Computed values

r2SCAN+rVV10 gives a neutral P atom on Si's site in clean Si(001)-2×1 whose outermost atomic layer is P (surface supercell of 2.36 nm²) an average bond distance ⟨r⟩ to the surrounding host atoms for P in the second atomic plane of 2.31 Å, a mean length of the P atom's bonds to the host (in the third atomic layer (between the dimer rows)) of 2.41 Å, a mean length of the P atom's bonds to the host (in the third atomic layer (under a dimer row)) of 2.29 Å, a mean length of the P atom's bonds to the host (in the fourth atomic layer (between the dimer rows)) of 2.38 Å, a mean length of the P atom's bonds to the host (in the fourth atomic layer (under a dimer row)) of 2.30 Å and a mean P-host bond distance (P in the 6th atomic layer) of 2.34 Å. LC-ωPBE-D3(BJ)/SMD//B3LYP-D4 predicts that the breaking of the B-O bond in a cluster model of B₂O₃, B(OH)₂-OB(OH)₂, on reaction with HF in the aqueous phase (explicit solvation by 3 further H2O, 1 mol dm⁻³ etchant, associative mechanism as an alternative to the lowest route found) (remark: this method missed its lab check) has an effective activation Gibbs energy at 25 °C (maximum rise above the lowest preceding minimum, reactants included) of 57.8 kJ mol⁻¹.